Calculated properties

AgAl (P4mm) was studied in HSEsol+SOC, where its density of electronic states g(E) within roughly 0.2 eV on either side of the Fermi level equals 0.295 states/eV per atom.

MgZrCuZn (F4̄3m) was studied in HISS, where its B_0 equals 96 GPa.

Ba₂Au (Fm3̄m) was studied in r2SCAN+SOC, where its density of electronic states g(E) within roughly 0.2 eV on either side of the Fermi level equals 1.207 states/eV per atom and its ⟨v_F⟩ equals 3.425 10⁵ m/s.

Within GAM, RbBaSb (P6₃/mmc) is found to have a B_0 of 17 GPa.

Sb2S2Se (R-3m) (at 3 GPa) was studied in r2SCAN+rVV10, where its average volume per atom equals 23.7 Å³/atom.

MgZrCu₄ (F4̄3m) was studied in SevenNet-l3i5 (machine-learned potential), where its average volume per atom equals 14.8 Å³/atom.

Within MACE-MPA-0 (machine-learned potential), LiCuAl2O4 (R-3m) (2 + 2 superlattice) is found to have an average volume per atom of 10.2 Å³/atom.

Within PET-OMat-S (machine-learned potential), Sn₄CdTe₅ (I4/m) is found to have an average volume per atom of 32.1 Å³/atom.